DFT results

Formula & Space group & System & Functional & Remark & Result \\
\hline
Bi$_2$S$_2$Se & R$\bar{3}$m & - & r2SCAN+D3(BJ) & - & harmonic average of the effective mass of holes over crystal directions 0.688 mₑ \\
B8 magnesium telluride & - & under biaxial strain of +1.5% in the (0001) plane & LDA (VWN) & - & harmonic average of the effective mass of holes over crystal directions 0.257 mₑ \\
C6H4ClN3 & P-1 & - & r2SCAN+D3(BJ) & doubtful & harmonic average of the effective mass of holes over crystal directions 4.152 mₑ \\
AlIn$_3$P$_2$As$_2$ & Cmm2 & - & DFT-PBEsol & - & harmonic average of the effective mass of holes over crystal directions 0.136 mₑ \\
Sc2CF2 & R-3m & - & DFT (LDA) & doubtful & harmonic average of the effective mass of holes over crystal directions 1.028 mₑ \\
C$_2$Cl$_4$N$_3$P & Cmcm & P = 1.5 GPa & r2SCAN+D3(BJ) & - & harmonic average of the effective mass of holes over crystal directions 1.571 mₑ \\
carbon ditelluride (CTe$_2$) & P4$_2$/mnm & P = 0.5 GPa & rVV10 & doubtful: the gap is so narrow that the bands may be inverted & harmonic average of the effective mass of holes over crystal directions 0.380 mₑ \\
SnCdTlKTe$_4$ & I222 & - & DFT-PBEsol & - & harmonic average of the effective mass of holes over crystal directions 0.594 mₑ; VRH shear modulus G 13.56 GPa; modulus of elasticity (Hill average) 33.97 GPa; Poisson's ratio from the Hill-averaged bulk and shear moduli 0.252; speed of sound (longitudinal, polycrystalline) 2.529 km/s \\
Si$_3$CO$_8$ & C2 & - & PBEsol+D3(BJ) & doubtful & harmonic average of the effective mass of holes over crystal directions 5.415 mₑ \\
Al$_2$LuMg$_3$N$_3$O$_3$ & C2/m & - & DFT-PBEsol & doubtful & harmonic average of the effective mass of holes over crystal directions 0.447 mₑ \\
Ga7P3As3Sb & Imm2 & - & DFT-PBEsol & - & harmonic average of the effective mass of holes over crystal directions 0.126 mₑ \\
C$_5$N$_4$ & R3c & under biaxial strain of +2% in the (11$\bar{2}$0) plane & rev-vdW-DF2 & doubtful: two programs disagree under rev-vdW-DF2 & harmonic average of the effective mass of holes over crystal directions 3.159 mₑ \\